DFT results

Within HISS, the Sc2V2O7 (010) surface (space group C2/m) (film thickness 8.9 Å) is found to have a magnetic moment of 0.18 μB per atom.
Within MGGAC, a (110) film of Ir2Co (about 9 Å thick ({100} on the underlying cubic axes), with Rh for the outermost Co) is found to have a magnetic moment of 0.37 μB per atom.
the Sc2Mn2Ga2C (010) surface (space group C2/m) (film thickness 8.2 Å) was studied in HSE, where its magnetic moment equals 1.06 μB per atom.
Within r²SCAN+rVV10, the β-RbCrCl3 (110) surface (space group C2/m) (film thickness 12.0 Å) (remark: not the ground state) is found to have a magnetic moment of 0.80 μB per atom.
the SmSeO3Cl (010) surface (space group Pnma) (film thickness 7.1 Å) was studied in HSE, where its magnetic moment equals 0.83 μB per atom.
Within r²SCAN, the IrCoAl2 (110) surface (space group P4/mmm) (film thickness 8.3 Å) is found to have a magnetic moment of 0.15 μB per atom.
the Co4PdNi (010) surface (space group Amm2) (film thickness 7.6 Å) was studied in HISS, where its magnetic moment equals 1.55 μB per atom.
Within r²SCAN+rVV10, the Co4CuGa5 (110) surface (space group P4/mmm) (film thickness 6.0 Å) is found to have a magnetic moment of 0.49 μB per atom.
TaNbMnB4 (space group Imm2) was studied in GGA-PBEsol, where its magnetic moment equals 0.30 μB per atom.
Within HSE12s, a (001)-cut slab of Ni3GeSi2 (~8 Å thick ({101} of the parent tetragonal lattice), outermost Ni replaced by Co) is found to have a magnetic moment of 0.35 μB per atom.
Within HSE12, TmFe2Si2 (space group I4/mmm) is found to have a magnetic moment of 0.83 μB per atom.
The (101) surface of CdCoOS (space group P4/nmm) (10.2 Å film) was studied in HSE, where its magnetic moment equals 0.75 μB per atom.
Within HSE, TiMnCrO6 (space group P312) (remark: not the ground state) is found to have a magnetic moment of 0.56 μB per atom.
A (001) film of CoPt (about 7 Å thick, with Ni for the outermost Pt) was studied in r²SCAN+SOC, where its magnetic moment equals 1.33 μB per atom.
Within HSE, Sr2UNiO6 (space group Fm-3m) is found to have a magnetic moment of 0.20 μB per atom.
Within GGA-PBEsol, MnSi2 (space group I4/mmm) is found to have a magnetic moment of 0.30 μB per atom.
Within GGA-PBEsol, BaCoGe (space group P4/nmm) is found to have a magnetic moment of 0.05 μB per atom.
the CrTaC2 (110) surface (space group P4/mmm) (film thickness 8.6 Å) was studied in DFT-LDA (remark: doubtful), where its magnetic moment equals 0.00 μB per atom.
the NiAgCu5 (100) surface (space group I4mm) (film thickness 3.9 Å) was studied in r²SCAN, where its magnetic moment equals 0.11 μB per atom.
Within GGA-PBEsol, the ScFeIrRh (110) surface (space group F-43m) (film thickness 8.7 Å) is found to have a magnetic moment of 0.96 μB per atom.
the Mn2Ga2Sn (0001) surface (space group P-3m1) (film thickness 14.9 Å) was studied in GGA-PBEsol, where its magnetic moment equals 0.99 μB per atom.
Within GGA-PBEsol, the (110) surface of FeCoNi (space group P4/mmm) (6.9 Å film) is found to have a magnetic moment of 1.67 μB per atom.
Zr6MnBi2 (space group P-62m) was studied in DFT-LDA, where its magnetic moment equals 0.07 μB per atom.
the Fe2CoPt (100) surface (space group I-4m2) (film thickness 5.4 Å) was studied in HISS (remark: doubtful: the cells may be in different spin or electronic states, so their differences needn't come from the stated change), where its magnetic moment equals 2.29 μB per atom.